First-principles data

At the r2SCAN meta-GGA level, an In atom (neighbours O at 2.03, 2.09, 2.10, 2.13 and 2.32 Å; nearest metal In at 3.10 Å; 2.57 Å from the defect) at interstitial H (charge +1; as a hydroxyl; nearest metals In at 2.6 Å, In at 2.7 Å, In at 2.9 Å, In at 3.0 Å and In at 3.2 Å) in amorphous In-Zn mixed oxide with a molar In-to-Zn ratio of 5:1 (remark: such values missed their lab check, which had only other elements; a learned potential made the glass) shows a nuclear quadrupole interaction constant C_Q(¹¹⁵In) of -302 MHz and an EFG asymmetry parameter η of 0.38.